First-principles data

At the r²SCAN level, Ir_Ta in B-ditantalum pentoxide in C2/c (x_Ir = 12.5%) shows a total magnetic moment per cell of 2 μB and a largest local magnetic moment (spin contribution) of 0.892 μB.